First-principles data

[DFT (PBEsol)] Co at the Σ5 (001) twist grain boundary in fcc Ir, substituting for Ir, 1.35 solute atoms per nm² (remark: the functionals differ on the solute's moment): magnetic moment of the Co solute = 1.07 μB
[DFT-LDA] Co impurity at the (111) Σ7 twist grain boundary in fcc Cu, substituting for Cu, 0.86 solute atoms per nm² (remark: the solute's site lies off the boundary plane; the solute changed the boundary's structure): magnetic moment of the Co solute = 1.05 μB
[r2SCAN meta-GGA] symmetric Σ7 (321)[-111] tilt grain boundary in RuAl (CsCl structure) decorated with Co on Ru sites, 1.0 solute atoms per nm² (remark: the functionals differ on the solute's moment): magnetic moment of the Co solute = 1.30 μB